Formula  Space group  System  Method  Remark  Result
tetragonal HfZrNbN3  #107  +1.6% isotropic strain within the (001) plane  SevenNet-l3i5 (machine-learned potential)  -  E(ε) − E(0) 9.246 meV/atom; mean in-plane stress (negative in compression) 7.709 GPa
orthorhombic HfNbGe4  #22  (001) in-plane biaxial strain of +3%, no out-of-plane cell relaxation  PET-MAD-S 1.6 (machine-learned potential)  -  E(ε) − E(0) 21.12 meV/atom; mean in-plane stress (negative in compression) 6.247 GPa
trigonal Co2Au3In3  #156  [0001] axis strained uniaxially by +3%  DFT (LDA)  doubtful  E(ε) − E(0) 0.857 meV/atom
tetragonal Al4NbRu5  #83  shear strain of +3% between the [110] and [001] directions  CHGNet 0.3.0 (machine-learned potential)  -  E(ε) − E(0) 1.762 meV/atom; shearing stress (τ) 1.344 GPa